Computed values

Calculations on the gas-phase oxidative addition (OA) step [Rh(acac)(CO)] + SiH4 → [RhH(SiH3)(acac)(CO)] (acac: acetylacetonate) with ωB97X-D3(BJ) (remark: the bond is only partly broken in the product) yield a ΔrS(298 K, 1 bar) of -141.5 J/(mol K) and a ΔZPVE from reactants to products of 8.6 kJ/mol. With rev-vdW-DF2, we obtain for HCN(ads) on Mo3Si(110) with Si termination a ΔE_ZPE,ads of 0.07 eV, an adsorbate net charge from Bader charge analysis of -1.94 e, a ΔΦ upon adsorption (1 adsorbate per 1.35 nm²) of -0.05 eV and a highest harmonic vibrational frequency of the adsorbate of 2859 cm⁻¹. Calculations on the reaction O-H* + O-GaEt2* → (O)2GaEt* + C2H6 (later ligand exchange; following O-H* + GaEt3 → O-GaEt2* + C2H6; the grafted Ga is bonded to one O and one OH of the surface) on hydroxylated wurtzite ZnO(0001), with 5.6 bridging OH per nm² (1.08 nm² cell) with rev-vdW-DF2//r2SCAN+rVV10 (remark: r2SCAN+rVV10 missed its lab check on barriers; may be largely strain; the polar slab has an unscreened field) yield a forward reaction barrier, Ea,fwd of 1.25 eV and a barrier for the back reaction of the adsorbed products of 0.82 eV. Calculations on gaseous ZnMe2(NCMe) (name: (acetonitrile)dimethylzinc) with ωB97X-D3(BJ) yield a Zn–C distance (center to ligand) of 1.957 Å, a r(Zn-N) of 2.507 Å, an angle C-Zn-C of 168 degrees, a smallest angle subtended at zinc by its carbon and nitrogen neighbours of 95 degrees and a largest ∠C–Zn–N of 97 degrees. With rev-vdW-DF2, we obtain for the reaction TiCpCl3(g) + 7/6 Si3H8(g) → TiSi2(s) + CpH(g) + 3/2 SiCl2(g) + 25/6 H2(g) (remark: this method missed its lab check, putting depositions too far uphill) an electronic reaction energy ΔEr of 2.29 eV, a Gibbs reaction energy at 200 °C, all gases at 1 bar each of -0.38 eV, a Gibbs reaction energy at 300 °C, all gases at 1 bar each of -0.89 eV and a Gibbs reaction energy at 400 °C, all gases at 1 bar each of -1.39 eV. With r2SCAN, we obtain for a B–vacancy defect pair (B_{C}–v_{C}) in 4H-SiC (in its lowest form at each charge) (remark: not checked against measurements) a ΔV_rel (q = -1, EF = EV) of 3.0 Å^3, an Ω_rel for q = -1 with EF at the conduction-band minimum of 2.6 Å^3, a dE_f/dε_∥ ((001) biaxial strain, tension positive, charge state -1, EF = E_VBM) of -14 meV/%, a minimum ∂E_form/∂ε over orientations, uniaxial tension along [100] with lateral relaxation, charge state -1, Fermi level at Ev of -81 meV/% and a maximum strain derivative of the defect formation energy over orientations, uniaxial tension along [100], charge state -1, Fermi level at the VBM of 131 meV/%. Calculations on an O atom (bonded to C, and to Ru of the surface; accepting an H bond from O) of intact adsorbed acetylacetone (enol) on Ru(0001)-p(2×2)-O (θ = 1/4, hcp sites) (coverage 0.99 per nm²) with r2SCAN on r2SCAN+rVV10 geometries yield a Q_Bader of O (ground state) of -1.19 e, a QTAIM charge of O in the presence of the core hole, including the hole's charge of -0.75 e and a ΔN_Bader of the adsorbate (core-hole state minus ground state, overestimates charge transfer) of 0.68. Calculations on gaseous AlH2Br (10 Pa in 100 Pa of N2) with unimolecular rate theory on ωB97M(2)//PBE0-D3(BJ) (remark: the same calculation in ωB97M-V missed its lab check on main-group rates) yield a base-10 logarithm of the total one-step unimolecular dissociation rate in s⁻¹ at 100 °C of -28.7, a base-10 logarithm of the total one-step unimolecular dissociation rate in s⁻¹ at 200 °C of -20.3, a base-10 logarithm of the total one-step unimolecular dissociation rate in s⁻¹ at 300 °C of -14.8 and a base-10 logarithm of the total one-step unimolecular dissociation rate in s⁻¹ at 400 °C of -11.0. With ωB97M-V/SMD//B3LYP-D4 with 12 explicit outer waters, we obtain for the aqueous [BiCl3(H2O)3] complex (octahedral, singlet) a sum of IAO charges on the outer-shell water molecules of 0.15 e. With PBEsol, we obtain for non-polar orthorhombic (Pbcn) HfO2 with Sr on 6.25% of the cation sites and compensating vacancies on 3.12% of the O sites, with the dopants filling adjacent cation planes in turn, normal to the polar phase's b axis (stress-free, Hf30Sr2O62 cell) (remark: not checked against measurements) a relative energy with respect to the ferroelectric Pca2_1 phase of 97.3 meV per formula unit. Calculations on CH3N(CH2)NH2(ads) on W(110) with rev-vdW-DF2 yield an adsorbate net charge from Bader charge analysis of -0.46 e, a ΔΦ upon adsorption (1 adsorbate per 1.14 nm²) of -1.29 eV and a highest harmonic vibrational frequency of the adsorbate of 3327 cm⁻¹. With CCSD(T)//ωB97X-D3(BJ), we obtain for the gas-phase dissociative electron attachment e⁻ + SiCl(OMe)2 → SiCl(OMe)⁻ + OCH3 (remark: not checked against measurements) a thermochemical onset at 0 K of 2.48 eV. Calculations on gaseous WH2Cl3⁺ (singlet, cation of: trichlorodihydridotungsten) with r2SCAN-D4//ωB97X-D3(BJ) yield an electronic energy difference (triplet minus singlet) of 0.54 eV. With TASK on r2SCAN geometries, we obtain for InGaZnO4 (R3m) with Al on 11.1% of the Zn sites (1.4×10²¹ cm⁻³) (crystal with Ga and Zn in separate layers, periodic array of neutral dopants, at the undoped r2SCAN lattice, no spin-orbit coupling) (remark: not checked against measurements) a root-mean-square matrix element for electron scattering by dopants, multiplied by the cell volume, at wavevector transfer 0.73 Å⁻¹ and 1.51 eV from the band edge of 8 eV Å³. Calculations on an O atom (bonded to 2 In and 1 Ga; 2.91 Å from the defect) at an O vacancy holding one H (charge +1; as H on metal; the missing O was bonded to 2 Ga and 1 Zn; nearest metals Ga at 1.7 Å, Ga at 1.9 Å, Zn at 2.3 Å, Ga at 3.6 Å and In at 3.8 Å) in a-InGaZnO4 at a low density of 4.75 g/cm³ with r2SCAN (remark: not checked against measurements; a learned potential made the glass; without the cell's charged background, about 0.2 eV higher per unit of positive charge; with the core hole its sign may differ) yield an initial-state ΔBE(O 1s) vs. the O mean in the defect-free film of 0.33 eV and an initial-state oxygen 1s core-electron binding energy minus that of the same atom without the defect of 0.19 eV. With transition-state theory on optB88-vdW//r2SCAN+rVV10, we obtain for the reaction O-H* + MoOCl4 → O-MoOCl3* + HCl at a full inhibitor layer of butylphosphonic acid (bound by BuPO3H2 + OH* → PC4H10O3* + H2O; 3.4 per nm²) on amorphous SiO2 surface bearing 4.1 OH groups per nm² (1.45 nm² cell, gas at 10 Pa) (remark: not checked against measurements; from a constrained structure, not a true saddle; one patch of a glass that a learned potential made; the slab has a lower form; the true top may be higher; with estimated vibrations) a log10(net TOF / s⁻¹) at 250 °C, without competing reactions of -20.8, a log10(net TOF / s⁻¹) at 400 °C, without competing reactions of -16.4 and a log10(net TOF / s⁻¹) at 550 °C, without competing reactions of -13.6. Calculations on cadmium-doped wurtzite ZnO (4.17% of cation sites) (stress-free, one quasi-random Zn46Cd2O48 cell) with PBEsol (remark: not checked against measurements) yield an a lattice parameter of 3.244 Å and a lattice constant c of 5.234 Å. With TASK on r2SCAN geometries, we obtain for the ISF lying in the (111) plane of InAs (space group F-43m) (under 3% compressive strain along the plane's normal, counting the work against that constant stress, repeated every 48 Å) (remark: not checked against measurements) a theoretical bandgap of the fault-free crystal of 0.717 eV. With B3LYP-D4/C-PCM, we obtain for the intermediate in the aqueous cleavage of the Si-O bond of Si(OH)2F-OSiH3 (a cluster model of SiO2) by acid hydrolysis with H3O⁺ (1 further explicit water, etchant at 1 mol/L, associative path; at this point: adduct) a Si–O distance to the leaving group of 1.804 Å. Calculations on the O atom (of those within 4 Å) whose 1s level changes most at an O vacancy (charge +2) in amorphous oxide with a metal composition of In:Ga:Zn = 2:1:3 with LAK ΔSCF on r2SCAN geometries (remark: not checked against measurements; a learned potential made the glass; without the cell's charged background, about 0.2 eV higher per unit of positive charge; some sites include a lasting rearrangement of the glass) yield a mean O 1s core-level binding-energy shift over 8 sites (relative to the O mean in the defect-free film) of 0.33 eV, a lowest O 1s core-level shift among 8 sites, relative to the mean O 1s binding energy of the defect-free film of -0.30 eV and an O 1s chemical shift with respect to the average O 1s binding energy in the defect-free film, highest of 8 sites of 1.22 eV. Calculations on Si-alloyed polar Pca2₁ ZrO2 with Si on 6.25% of cation sites ((001) film at -2% biaxial strain, one quasi-random Zr30Si2O64 cell) with r2SCAN+rVV10 yield an average Z*_Born(Si) of 4.18 e, an average Z*_Born(Zr) of 5.35 e and an average Z*_Born(O) of -2.64 e. With LAK + defect scattering theory, we obtain for Cl at an interstitial site (Cl_{i}) in NiSi (space group Pnma) (remark: not checked against measurements; a host atom left its site as it relaxed; another form has nearly the same energy) an average residual resistivity per at.% over crystal directions, dilute limit of 34.0 μΩ cm per at.%. Calculations on a pair of neutral Li and C atoms in vacuum (lowest electronic state found, relative to the separate atoms) with scalar-relativistic MP2 (remark: not checked against measurements) yield an interaction potential at an internuclear distance of 0.6 Å of 36.28 eV, an interaction potential at an internuclear distance of 0.7 Å of 23.41 eV, an interaction potential at an internuclear distance of 0.8 Å of 15.97 eV, an interaction potential at an internuclear distance of 0.9 Å of 11.04 eV, an interaction potential at an internuclear distance of 1 Å of 7.458 eV and an interaction potential at an internuclear distance of 1.1 Å of 4.816 eV. Calculations on the reaction RuO4 → RuO3* + O* at a full inhibitor layer of 1,3-dimethylimidazol-2-ylidene (bound by IMe → C5H7N2* + ½ H2; 3.4 per nm²), less one molecule per cell, on bare Cu(111) (1.48 nm² cell) with r2SCAN+rVV10 (remark: not checked against measurements; the inhibitors move aside, over an unknown barrier) yield an apparent barrier (transition state vs. separated reactants) of -3.46 eV, an activation barrier from the adsorbed state of 0.69 eV, a ΔE‡ shift of the TS level by the inhibitor (inhibited − uninhibited, best site on each) of -0.65 eV and an energy change of reaction from isolated reactants to adsorbed products of -3.76 eV. Calculations on CaRh2P2 (space group I4/mmm) (r2SCAN structure) with r2SCAN + Boltzmann transport with a constant relaxation time (remark: this method missed its lab check on Hall coefficients for a constant mean free path; so anisotropic that a polycrystal's value can lie far from the mean) yield an initial slope dρ_H/dB of the ordinary Hall resistivity for B ∥ a at 295 K (negative if electron-like) of 0.191 ×10⁻¹⁰ m³/C, an ordinary Hall resistivity per unit field ρH/B at 295 K for weak B along c (negative for electron-like conduction) of 3.42 ×10⁻¹⁰ m³/C and a directional mean of the ordinary Hall coefficient for ωcτ ≪ 1 at 295 K (RH < 0 for electrons) of 1.27 ×10⁻¹⁰ m³/C. Calculations on beta′-CuZn with RPBE (remark: not checked against measurements) yield a resistivity–mean free path product, constant-λ approximation of 7.40 ×10⁻¹⁶ Ω m². Calculations on SrNiSn3 (space group I4mm) (r2SCAN structure) with HSE06 + Boltzmann transport with a constant relaxation time (remark: the same calculation in r2SCAN missed its lab check on Hall coefficients for a constant mean free path; a component's sign depends on the scattering that is assumed) yield an initial slope dρ_H/dB of the ordinary Hall resistivity for B ∥ a at 295 K (negative if electron-like) of 4.20 ×10⁻¹⁰ m³/C, an ordinary Hall resistivity per unit field ρH/B at 295 K for weak B along c (negative for electron-like conduction) of 4.79 ×10⁻¹⁰ m³/C and a directional mean of the ordinary Hall coefficient for ωcτ ≪ 1 at 295 K (RH < 0 for electrons) of 4.40 ×10⁻¹⁰ m³/C. With HSE06 on r2SCAN geometries, we obtain for an O atom (bonded to 3 Ga and 1 Zn; 2.67 Å from the defect) at an O vacancy holding one H (charge -1; as H on metal; the missing O was bonded to 3 Ga; nearest metals Ga at 1.5 Å, Ga at 1.7 Å, Ga at 2.1 Å, Ga at 3.2 Å and Ga at 3.4 Å) in amorphous Ga-Zn oxide (Ga:Zn = 5:1) (remark: such values missed their lab check; a learned potential made the glass; metals trap two of the electrons, and in HSE06 such forms are almost never as stable as charge +1) a C_Q (e²qQ/h) of ¹⁷O of 4.43 MHz. Calculations on an O vacancy near the interfaces of HfO2 over SiO2 on Si(001) (2.1 Å into the amorphous SiO2 from interface 3, the second interface of SiO2 with HfO2, total charge 0, reaction: Si-Si + H2 → Si-H + H-Si) with HISS (remark: one path at one site in one model; may include a change elsewhere in the stack; not checked against measurements) yield a barrier for the forward reaction of 2.05 eV, an Ea,rev of 3.83 eV and a reaction energy of -1.77 eV. With r2SCAN, we obtain for C impurity at the Σ9 (221)[1-10] symmetric tilt grain boundary in face-centered cubic Ir (most stable interstitial site, one solute atom per 0.89 nm²) (remark: this method missed its lab check) a segregation energy with respect to the interstitial solute in bulk Ir (negative if bound) of -1.74 eV. Calculations on an Al–vacancy defect pair (Al_{Zr}–v_{O}) in monoclinic ZrO2 (space group P21/c) (in its lowest form at each charge) with r2SCAN (remark: not checked against measurements) yield a V_rel (q = 0) of -2.2 Å^3. Calculations on the gas-phase dissociative electron attachment e⁻ + MoCl5(NHMe2) → MoCl5⁻ + HNMe2 with ωB97M-V//ωB97X-D3(BJ) (remark: not checked against measurements) yield a thermochemical onset at 0 K of -3.21 eV.